DFT results

| Formula | Symmetry | System | Theory | Remark | Result |
|---|---|---|---|---|---|
| 4H-SiC | P63mc | vacancy of C next to a vacancy of Si, 4H polytype, charge -1, spin 1/2, on the quasi-cubic site of C and the quasi-cubic site of Si, about Cs symmetry, nucleus: C with 4 Si at 1.88 to 1.90 Å, 2.93 Å from the atom with the most spin, mean of 2 alike | DD-PBE0 on HSE06 geometries | - | carbon-13 contact hyperfine coupling 12.9 MHz; ¹³C anisotropic hyperfine parameter b (A∥ = a + 2b) 4.33 MHz; site spin magnetisation (Voronoi-cell integration) 0.038 electrons |
| C | Fd-3m | N on C's site next to a vacancy of C, charge -2, spin 1/2, about Cs symmetry, nucleus: C with 4 C at 1.48 to 1.55 Å, 1.48 Å from the atom with the most spin, mean of 2 alike | r²SCAN on HSE06 geometries | in a test radical the isotropic part was over 25% off the all-electron value | carbon-13 contact hyperfine coupling -16.0 MHz; ¹³C anisotropic hyperfine parameter b (A∥ = a + 2b) 0.95 MHz |
| corundum (Al₂O₃) | - | defect pair of a vacancy on the oxygen sublattice and carbon on the aluminum site, charge 0, spin 1/2, about C1 symmetry, nucleus: C with 2 O at 1.47 Å and 1 Al at 2.23 Å, part of the defect and with the most spin | hybrid DFT (HSE06) | this charge is never the stable one | carbon-13 contact hyperfine coupling 243 MHz; ¹³C anisotropic hyperfine parameter b (A∥ = a + 2b) 83.5 MHz; site spin magnetisation (Voronoi-cell integration) 0.755 electrons; s-projected spin magnetization within the atom's PAW sphere 0.047 electrons; site-projected net spin of p character (PAW sphere) 0.428 electrons |
| β-Si3N4 | P63/m | C on N's site next to interstitial O, charge +2, spin 1/2, on the N site with 3 Si at a mean 1.73 Å, about C1 symmetry, nucleus: C with 1 O at 1.38 Å, 1 N at 1.46 Å and 1 Si at 1.85 Å, part of the defect and with the most spin | DD-PBE0 on HSE06 geometries | - | carbon-13 contact hyperfine coupling 121 MHz; ¹³C anisotropic hyperfine parameter b (A∥ = a + 2b) 77.1 MHz; site spin magnetisation (Voronoi-cell integration) 0.697 electrons |